Formula  Symmetry  System  Method  Remark  Result
quartz (O2Si)  P3221  H dopant on an O site  DD-RSH-CAM  -  distance from the H atom to its nearest neighbour, Si (charge +1) 1.63 Å; displacement of the H atom from the lattice site (charge +1) 0.15 Å; distance from the H atom to its nearest neighbour, Si (charge 0) 1.45 Å; displacement of the H atom from the lattice site (charge 0) 0.41 Å; distance from the H atom to its nearest neighbour, Si (charge -1) 1.53 Å; displacement of the H atom from the lattice site (charge -1) 1.48 Å
zinc impurity at the (10-13)[1-210] symmetric tilt boundary in hexagonal close-packed ruthenium  -  one impurity atom per 0.67 nm²  DFT (r2SCAN)  not checked against measurements; the host has moments that may be an artifact  free-surface segregation energy from a substitutional site in bulk Ru (negative if bound) (solute left where the cleavage finds it) -1.61 eV
low-density amorphous InGaZnO4 (5.53 g/cm³)  -  O vacancy holding one H (charge 0; as H on metal; the missing O was bonded to 1 In and 2 Ga; nearest metals Ga at 1.6 Å, In at 2.1 Å, Ga at 2.4 Å, In at 3.5 Å and Zn at 3.5 Å)  DFT (r2SCAN)  not checked against measurements; a learned potential made the glass; this form is never the stable one in HSE06  standard deviation of the whole ESR pattern from In, Ga and H hyperfine splittings 55.9 mT; standard deviation of the whole ESR pattern from In, Ga and H hyperfine splittings (without the nucleus that adds most) 17.4 mT; participation ratio of the spin (as a share of a cell of about 170 atoms) 0.043
clean β-Si3N4(0001) surface  -  band of the rock of CH3 bonded to C (mixed with the rock of CH3 bonded to N; rock of CH2 bonded to C and N; the highest in wavenumber of 4 such; 2 modes per cell) at the reacting site after the step Hf(NEtMe)4 → Hf(NEtMe)3* + NEtMe*, cell area 1.5 nm²  rev-vdW-DF2  such values missed their lab check in r2SCAN+rVV10; the product may have lower forms  harmonic wavenumber (intensity-weighted mean) 1184 cm-1
O vacancy near the interface of HfO2 on SiO2 on Si(001)  -  0.1 Å into the amorphous HfO2 from interface 2, the first interface of SiO2 with HfO2, total charge 0, reaction: the O vacancy + H2 → 2 H on its cations  HISS  one path at one site in one model; not checked against measurements  forward barrier 0.29 eV; reverse barrier 2.28 eV; reaction energy (final less initial state) -2.00 eV
aqueous cleavage of the Si-Cl bond of Si(SiH3)3-Cl (a cluster model of silicon after a halogen's etch) by HO2⁻ (keeping its O-O bond)  -  extra explicit waters: 3, etchant: 1 M, mechanism: associative  ωB97M-V/SMD//B3LYP-D4  this method missed its lab check; no saddle was found, so a constrained structure stands in for it; in ωB97M-V/SMD it lies below a neighboring minimum, so is no barrier from that side  Gibbs energy of the first transition state relative to the separated reactants (Si-O forms, 25 °C) 23.1 kJ/mol
gas-phase dissociative ionization e⁻ + GeMe3(tBu) → GeMe2(tBu)⁺ + CH3 + 2 e⁻  -  -  r2SCAN-D4//ωB97X-D3(BJ)  not checked against measurements  thermochemical threshold energy at 0 K 9.34 eV
inward diffusion of F at the Mo(110) surface  -  the most weakly bound atom of an adsorbed layer of 5.3 F atoms/nm² (3 per cell), with the others left on the surface, from its most stable site on the surface to that 2.15 to 4.3 Å deep  r2SCAN+rVV10 on rescaled rev-vdW-DF2 geometries  not checked against measurements; the saddle leads to a state with another adatom moved  overall barrier (without zero-point energy) 6.03 eV
gaseous MoCp(CO)  -  name: carbonyl(cyclopentadienyl)molybdenum  B2GP-PLYP-D3(BJ)//ωB97X-D3(BJ)  a ground state's spin is unsure; spin-contaminated  vertical ionization energy 6.66 eV
amorphous HfO2 on amorphous InGaZnO4  -  Zn atom (bonded to 3 O at 1.84 to 2.00 Å; 0.5 Å into the amorphous InGaZnO4 from the interface) in a stack  hybrid DFT (HSE06)  one small model of the interface  intrinsic-atomic-orbital (IAO) charge of Zn (ground state) 1.50 e
P at the coincidence interface of Ru(0001) with β-Si3N4(0001)  -  one solute atom per 1.58 nm², matched at 25:3 surface cells, rotated by 30°, Si3N4 strained by 2.6% and 2.6%  RPBE  not checked against measurements; an idealized interface, with no sites tried inside the Si3N4  segregation energy from a substitutional site in bulk Ru (negative if bound) (most stable site) -1.84 eV
tetragonal ZrO2:Si (P42/nmc, Si at 6.25% of cations)  -  polar-phase (001) in-plane lattice, ε_∥ = -3%, this phase in its lowest-energy epitaxial orientation, single quasirandom Zr30Si2O64 supercell  r2SCAN+rVV10  the tetragonal cell is distorted, and is tetragonal only on average  mean Born effective charge of Si 3.95 e; mean Born effective charge of Zr 5.35 e; mean Born effective charge of O -2.63 e
m-ZrO2 (P21/c)  -  in-plane cell vectors of the polar phase's (111) plane scaled by -3% biaxial strain, own orientation of lowest energy  r2SCAN+rVV10  -  density 5.993 g/cm³; effective polar phonon frequency 350 cm-1
rutile TiO2 with 1 Pb for Ti and 1 O vacancy in 12 formula units  -  lowest arrangement found, stress-free, space group Pm, the ideal rutile cell's axes a ≤ b, single domain at 0 K and fixed strain  DFT (LDA)  the same calculation in r2SCAN+rVV10 missed its lab check; the rutile cell is partly reconstructed; the rutile cell can't hold a distortion that may lower it; the cell is polar, so this may be a frozen ferroelectric's response; undoped rutile TiO2 comes out much too soft  mean static permittivity 148; static permittivity along a 89.4; static permittivity along b 89.4; static permittivity along c 266
Al-doped, O-deficient Pca2_1 HfO2 with Al on 6.25% of cation sites and O vacancies on 1.56% (charge-compensating) plus 1.56% (uncompensated) of the O sites  -  zero pressure, one Hf30Al2O62 SQS  DFT (r2SCAN)  not checked against measurements  mean static permittivity (at fixed strain) 22.9; mean optical permittivity 4.78; static permittivity along the long axis a (at fixed strain) 19.8; static permittivity along b (at fixed strain) 23.8; static permittivity along the polar axis c (at fixed strain) 25.0
zinc tin oxide Zn2SnO4  P4122  Ca dopant on a Sn site  r2SCAN with HSE06 band edges  such peaks were too low in GaN  emission peak if radiative (hole capture at charge -2) 1.32 eV